Calculated properties

Q: What does GGA-PBE give for Li2SbNbO6 (space group R3)?
A: The V/N is 10.7 Å³ per atom.

Task: estimate the PET-OMat-S (machine-learned potential) result for lithium zinc thiophosphate (LiZnPS4) (space group I-4) (P = 2 GPa) (remark: without LO-TO splitting).
Answer: ω_max(Γ) 540 cm-1

Task: estimate the revPBE result for SrAg4Sb2 (space group R-3m).
Answer: enthalpy of formation -0.33 eV atom⁻¹

Q: What does GGA-PBEsol give for SiGe (space group R-3m) (-1% biaxial strain in the (0001) plane)?
A: The out-of-plane strain ε_⊥ for the (0001) orientation is 0.433 %.

Task: estimate the GGA-PBE result for NbHfSiGe (space group Pmmm).
Answer: density of states within about 0.2 eV of the Fermi energy 0.568 states/eV per atom and Fermi-surface average of v_F 5.258 10⁵ m/s

Task: estimate the MACE-MPA-0 (machine-learned potential) result for HfZrSnSiO8 (space group Pmmm).
Answer: enthalpy of formation -2.79 eV atom⁻¹

Q: What does GFN1-xTB (tight binding) give for 51R-carborundum (space group R3m) (+1% (0001) biaxial strain)?
A: The computed electronic band gap is 2.23 eV.
Measurements on unstrained SiC (4H, P63mc) find a band gap of 3.1 eV (298 K).

Task: estimate the PBE+D3(BJ) result for W4S7Te (space group P3m1) (ε_[11-20] = -3%, uniaxial).
Answer: mean strain normal to the load axis 0.467 %

Task: estimate the GFN1-xTB (tight binding) result for CSi2 (space group C2/m) (-2.4% biaxial strain parallel to (100), zero out-of-plane strain).
Answer: density of states at the Fermi level 0.129 states/eV per atom, total energy per atom referenced to zero strain 18.27 meV/atom and mean in-plane normal stress in the tension-positive convention -8.852 GPa

Q: What does GGA-PBEsol give for a nanosheet of HfW2S3Se3 (in-plane ε_xx = ε_yy = +0.5%)?
A: The nearest-neighbor distance averaged over all atoms is 2.461 angstrom, the thickness between the outermost atoms is 3.493 angstrom, the minimum distance from W to its nearest neighbors is 2.360 angstrom and the longest W bond length in the first coordination shell is 2.586 angstrom.

Q: What does GGA-PBE give for Ba2Hf2O5S (space group I4/mmm) (ε_[110] = -0.75%, uniaxial)?
A: The computed min. direct gap is 2.120 eV.

Q: What does r2SCAN+rVV10 give for Nb3Ge (space group Pm-3n) (on the lattice of V3Ge)?
A: The computed electronic band gap is 0.00 eV.
Measurements on unstrained Nb3Ge (A15, Pm-3n) find a band gap of 0 eV (a metal, no gap).